crystal & symmetry & theory & result \\
\hline
Ag6SnTe4 & Fmm2 & r2SCAN+rVV10 & reflectance (450 nm) 44 %; reflectance (550 nm) 46 %; reflectance (633 nm) 47 %; reflectance (650 nm) 47 % \\
Ca6GaSn2 & P-62m & r2SCAN & permittivity at 633 nm (ε1) -4.5; permittivity at 633 nm (ε2) 22 \\
CsZnBe3F9 & P-6c2 & r2SCAN & energy above hull 0.0 meV/atom; cohesive energy 4.81 eV/atom; density 3.36 g/cm³ \\
Zr4CuAl2 & No. 107 & r2SCAN & field gradient Vzz (Cu) -1.24 ×10²¹ V/m²; field gradient's asymmetry (Cu) 0.00; quadrupole coupling size (Cu) 6.62 MHz; highest NQR line (Cu) 3.31 MHz \\
CuC3N2H4Cl3 & No. 2 & r2SCAN+rVV10 shifted to the HSE06 gap & onset of direct absorption at 1 per μm 2.94 eV; calculated onset above band gap 0.02 eV; onset of direct absorption at 10 per μm 2.95 eV; direct absorption at 589 nm 0.00 per μm; efficiency of an ideal solar cell 0.5 μm thick by direct absorption 4.8 % \\
La2Pd6BAs & R-3m & r2SCAN & mean Bader charge (La) 1.62 e; mean Bader charge (Pd) -0.48 e; mean Bader charge (B) 0.19 e; mean Bader charge (As) -0.55 e \\
Pb2CuO2BrCl & No. 8 & r2SCAN+rVV10 & sizes of spin moments (with spin-orbit coupling, Cu) 0.59 μB \\
KCrUO6 & No. 14 & HSE06 & calculated least direct gap 3.50 eV; calculated band gap with spin-orbit coupling 3.34 eV \\
SrY2Zn6 & No. 191 & r2SCAN & permittivity at 633 nm (ε1) -8.3; permittivity at 633 nm (ε2) 8.2 \\
NaBiCd2Cl8 & No. 10 & r2SCAN+rVV10 & electron mass (along [101]) 0.27 m_e; electron mass (along b) 1.6 m_e; electron mass (at 4° from [10−1]) 3.3 m_e \\
YFe2B6 & No. 71 & r2SCAN & log moment slope with log volume 3.10; hydrostatic bulk modulus 210 GPa \\
Ba2MgAl2Sb4 & No. 12 & r2SCAN+rVV10 & formation energy -0.73 eV/atom \\
SrIr2Sn2 & No. 139 & HSE06 & calculated band gap 0.00 eV \\
Mg2PdZn5 & I4/mmm & r2SCAN & interband ε2 (3 eV) 8.2; interband ε2 (5 eV) 3.2 \\
FePd6Ag & P4/mmm & r2SCAN & unscreened plasma energy of free electrons 5.82 eV; least unscreened plasma energy over polarisations 5.55 eV; plasmonic quality −ε1/ε2 at 633 nm 0.53; sunlight absorbed by an opaque piece 30 %; daylight through a 10 nm film 20 %; width of hyperbolic range 0.00 eV \\
C8H7ClO2 & P21/c & r2SCAN + spin-orbit coupling & valence spin splitting 0.00 meV; valence spin splitting coefficient α 0.00 eV Å; conduction spin splitting 0.00 meV; conduction spin splitting coefficient α 0.00 eV Å \\
Fe6Ge2N & No. 123 & r2SCAN & quadrupole coupling size (N) 0.128 MHz; highest NQR line (N) 0.096 MHz \\
V3Zn2N & P4132 & r2SCAN & states at the Fermi level per eV per atom of its element (V 3d) 0.48; states at the Fermi level per eV per atom of its element (Zn 3d) 0.012; states at the Fermi level per eV per atom of its element (N 2p) 0.028 \\
Ag3SbS4 & No. 121 & r2SCAN & energy above hull 14 meV/atom; cohesive energy 3.05 eV/atom; density 4.91 g/cm³; formation energy with spin-orbit coupling -0.173 eV/atom \\
ordered Mg0.5Zn2.5Pd & No. 55 & r2SCAN & nearest neighbours (Zn–Zn) 2.65 Å; nearest neighbours (Pd–Zn) 2.69 Å; nearest neighbours (Mg–Pd) 2.71 Å \\
C12H11Br2NO4 & No. 2 & r2SCAN+rVV10 & field gradient Vzz (N) -8.81 ×10²¹ V/m²; field gradient's asymmetry (N) 0.21; quadrupole coupling size (N) 4.36 MHz; highest NQR line (N) 3.50 MHz \\
Nb2RuPdSn2 & I-42d & r2SCAN & bulk modulus 161 GPa \\
rubidium neodymium tetraphosphate (RbNdP4O12) & No. 15 & r2SCAN & electrons per atom (filled shells, Rb 4p) 6.0; band centre from the valence band top (filled shells, Rb 4p) -8.19 eV; electrons per atom (filled shells, Nd 5d) 1.1; band centre from the valence band top (filled shells, Nd 5d) -3.53 eV; electrons per atom (filled shells, P 3p) 1.1; band centre from the valence band top (filled shells, P 3p) -5.66 eV \\
ZrPdPt4 & No. 63 & r2SCAN & absorption of a small sphere in water (400 to 700 nm) 11 μm²/μm³; absorption of a small sphere in water (700 to 1350 nm) 3.9 μm²/μm³ \\
KBaSeBr & P4/mmm & r2SCAN+rVV10 shifted to the HSE06 gap & refractive index at 589 nm (across c) 2.05; refractive index at 589 nm (along c) 1.92 \\
Sc2IrPt3Sn4 & No. 115 & r2SCAN & mean Bader charge (Sc) 1.63 e; mean Bader charge (Ir) -1.08 e; mean Bader charge (Pt) -1.39 e; mean Bader charge (Sn) 0.50 e \\
RaCeMn2O5 & P4/mmm & r2SCAN+U & states at the Fermi level per eV per atom of its element (Ra 6d) 0.005; states at the Fermi level per eV per atom of its element (Ce 5d) 0.018; states at the Fermi level per eV per atom of its element (Ce 4f) 2.35; states at the Fermi level per eV per atom of its element (Mn 3d) 0.17; states at the Fermi level per eV per atom of its element (O 2p) 0.091 \\
EuIr4B4 & No. 86 & r2SCAN & mean Bader charge (Eu) 1.50 e; mean Bader charge (Ir) -0.54 e; mean Bader charge (B) 0.17 e \\
DyTmH2Cl4 & No. 187 & r2SCAN+rVV10 & electron effective mass 3.00 m_e \\
Ti3Ir2Au & No. 123 & r2SCAN & plasma frequency 4.41 eV; rms Fermi velocity 3.98 ×10⁵ m/s; resistivity times mean free path 11.2 ×10⁻¹⁶ Ω m²; lowest plasma frequency 3.49 eV; highest plasma frequency 4.80 eV; resistivity times mean free path along best axis 9.51 ×10⁻¹⁶ Ω m² \\
Cu15Nb2V3Se20 & No. 111 & HSE06 & calculated band gap with spin-orbit coupling 1.76 eV \\
K5PPo & No. 123 & r2SCAN+rVV10 & field gradient Vzz (P) 2.69 ×10²¹ V/m²; field gradient's asymmetry (P) 0.00; field gradient Vzz (Po) -10.3 ×10²¹ V/m²; field gradient's asymmetry (Po) 0.00 \\